According to DFT-r2SCAN, cubic Lu1 Ni2 Sc1 [Fm3̄m] has a calculated density of 8.45 g/cc, a signed distance to the hull of all other phases (positive above) of 29 meV atom⁻¹, a cohesive energy (E_coh) of 4.85 eV atom⁻¹ and an electronic DOS g(E_F) of 0.63 per eV per atom. According to DFT-r2SCAN, rhombohedral Au1 Eu1 Ge1 [R32] has a B_0 of 70 GPa. According to DFT-PBE, rhombohedral Al3 Nd2 Ru1 [R3̄m] has a calculated density of 6.38 g/cc, a signed distance to the hull of all other phases (positive above) of 33 meV atom⁻¹ and an electronic DOS g(E_F) of 0.84 per eV per atom. At the r²SCAN+U level, orthorhombic Mn1 O2 Sr1 [Pmmn] shows a largest local moment of 4.04 μB, a μ_0M_s of 0.00 T and a lowest energy among non-FM spin configurations, referenced to FM of -66.2 meV per magnetic atom.